Calculated properties

ωB97M-V//r2SCAN+rVV10 predicts that the reaction Si-H* + Ru(tmm)(CO)3 → Si-Ru(CO)3(tmm·H)* (Ru(tmm)(CO)3 = tricarbonyl(trimethylenemethane)ruthenium) on β-Si₃N₄(0001) surface terminated with 6.0 Si-H and 6.0 NH groups per nm² (1.50 nm² cell) (remark: not checked against measurements) has a reaction energy with the products still adsorbed, referenced to the separated reactants of 0.18 eV.

transition-state theory on r2SCAN+rVV10 predicts that the reaction [C2H5O]* + Ru(chd)(CO)3 → [C2H5O]Ru(chd)(CO)2* + CO (Ru(chd)(CO)3 = tricarbonyl(1,3-cyclohexadiene)ruthenium) at a full inhibitor layer of ethanol (bound by EtOH → C2H5O* + ½ H2; 6.7 per nm²), less one molecule per cell, on bare TiN(100) (1.78 nm² cell, gas at 10 Pa) (remark: not checked against measurements; from a constrained structure, not a true saddle; the final products' energy is unknown; with estimated vibrations) has a log10 of the net rate per site in s⁻¹ at 150 °C, for this reaction in the absence of competing ones of -37.8, a log10 of the net rate per site in s⁻¹ at 250 °C, for this reaction in the absence of competing ones of -31.1 and a log10 of the net rate per site in s⁻¹ at 350 °C, for this reaction in the absence of competing ones of -26.6.

transition-state theory on r2SCAN+rVV10 gives dimethylbis(methylcyclopentadienyl)hafnium adsorbed on a full inhibitor layer of acetylacetone (enol) (bound by Hacac + OH* → C5H7O2* + H2O; 3.3 per nm²) on amorphous HfO2 with 6.7 OH per nm² (1.19 nm² cell) (remark: not checked against measurements; one patch of a glass that a learned potential made; with estimated vibrations) an activation energy for molecular desorption from the Arrhenius equation at 250 °C of 0.59 eV, a log10 of the pre-exponential factor for molecular desorption in s⁻¹ at 250 °C of 18.4, a log10[k_des,mol (s⁻¹)] at 150 °C of 11.3 and a log10[k_des,mol (s⁻¹)] at 250 °C of 12.7.

r2SCAN+rVV10 gives MoOCl4 adsorbed on α-cristobalite SiO₂(101) surface with 4.9 Cl atoms per nm² (1.63 nm² cell) (remark: not checked against measurements) an adsorption energy for molecular (undissociated) adsorption, negative if favourable of -0.49 eV.

transition-state theory on rev-vdW-DF2//r2SCAN+rVV10 gives the reaction Ir(MeCp)(chd) → Ir(chd)* + MeCp* (Ir(MeCp)(chd) = (1,3-cyclohexadiene)(methylcyclopentadienyl)iridium) at a full inhibitor layer of aniline (bound by aniline → C6H6N* + ½ H2; 5.4 per nm²) on bare (111) face of copper (1.48 nm² cell, gas at 10 Pa) (remark: not checked against measurements; a surface atom is drawn up, over an unknown barrier; from a constrained structure, not a true saddle; with estimated vibrations) a log k (base 10, k in s⁻¹) for the surface reaction from the adsorbed state at 250 °C of -19.6.

transition-state theory on HSE06-D3(BJ)//r2SCAN+rVV10 gives tetrakis(ethylmethylamido)hafnium adsorbed on H-passivated Si(110) with a single H bonded to every outermost Si atom (1.25 nm² cell, gas at 10 Pa) (remark: not checked against measurements; crowded by its periodic images) a log10 of the equilibrium fractional coverage by the intact molecule at 250 °C, ignoring reactions of -7.2.

transition-state theory on rev-vdW-DF2//r2SCAN+rVV10 gives bis(ethylcyclopentadienyl)ruthenium adsorbed on a full inhibitor layer of aniline (bound by aniline → C6H6N* + ½ H2; 2.4 per nm²), less one molecule per cell, on bare Ta(110) (1.23 nm² cell, gas at 10 Pa) (remark: not checked against measurements; with estimated vibrations) a log10 of the equilibrium fractional coverage by the intact molecule at 250 °C, ignoring reactions of 0.0.

transition-state theory on ωB97M-V//r2SCAN+rVV10 gives tricarbonyl(trimethylenemethane)ruthenium adsorbed on hydroxyl-covered hexagonal La₂O₃(0001) (OH coverage 10.0 nm⁻²) (1.20 nm² cell, gas at 10 Pa) (remark: not checked against measurements; includes a rearrangement of the surface; the slab has a lower form; the surface has many forms, and lower ones may exist) a log10 of the equilibrium fractional coverage by the intact molecule at 250 °C, ignoring reactions of -6.8.